Calculated properties

* amorphous In-Ga-Zn oxide (In:Ga:Zn = 1:2:1), In atom (bonded to 5 O at 2.01 to 2.19 Å), defect-free, quenched sample 5: r²SCAN (remark: such values missed their lab check, which had only other elements; a learned potential made the glass) ¹¹⁵In NQCC (C_Q) 244 MHz, EFG asymmetry parameter η 0.64
* SiH3I adsorbed on Co/Si-terminated CoSi2(110): rev-vdW-DF2 d_Si–I of the adsorbed species 2.89 Å
* reaction of BCl2OCH3 with CH3OH to form BCl(OCH3)2 and HCl in the gas phase: CCSD(T)//ωB97X-D3(BJ) ΔrH(298 K) -56.6 kJ/mol
* gaseous Ru(acac)2(cod), name: bis(acetylacetonato)(1,5-cyclooctadiene)ruthenium: binary-encounter-Bethe (BEB) theory on Hartree-Fock orbitals with an ωB97M-V threshold (remark: not checked against measurements) k_ion (Maxwellian electrons, kBT = 2 eV) 1.7e-15 m³/s, k_ion (Maxwellian electrons, kBT = 3 eV) 1.1e-14 m³/s, k_ion (Maxwellian electrons, kBT = 5 eV) 6.6e-14 m³/s, k_ion (Maxwellian electrons, kBT = 10 eV) 3.4e-13 m³/s
* monoclinic hafnium dioxide, defect pair of a H interstitial defect and a Ba atom occupying a Hf lattice site, charge 0, spin 1/2, about C1 symmetry, nucleus: Hf with 7 O at 2.00 to 2.77 Å, 2.77 Å from the atom with the most spin: r2SCAN on HSE06 geometries (remark: this charge is never the stable one) atomic spin population (Voronoi partitioning) -0.008 electrons
* fluorinated wurtzite ZnO(10-10) with 11.9 F per nm², surface Zn atom (bonded to 2 O and F, and to F of the adsorbate; 2.6 Å below the adsorbate-free surface's top heavy atom) beside reacted MoF6 (split into F5MoO (with O from the slab, on Zn) and F (on Zn)), coverage 0.75 per nm²: PBEsol ΔSCF on r2SCAN+rVV10 geometries (remark: its lab check passed, but had no case like this; the surface is metastable, as it has a lower form; other products may be lower) zinc 2p3/2 core-electron binding energy shift (ΔCEBE) from the same level in the substrate 0.53 eV
* clean rhodium (111) surface, ordered monolayer of the carboxylic acid C9H18O2 (R-COOH → RCOO* + ½ H2, R = octyl), 4.6 molecules per nm², 2 per cell: rev-vdW-DF2 (remark: this kind of calculation missed its lab check; such changes were mostly too negative) work function shift ΔΦ on coating -1.65 eV
* Y_Al in a-Al2O3 between ruthenium electrodes with (0001) surfaces, 2.4 Å from the electrode's outer plane at interface 1, at a site bonded to 3 O + 2 Ru, 10.5×10¹³ per cm²: LAK (remark: one site in one model; only its sign was checked against measurements) ΔΦB,n (> 0 when the effective work function increases) -0.04 eV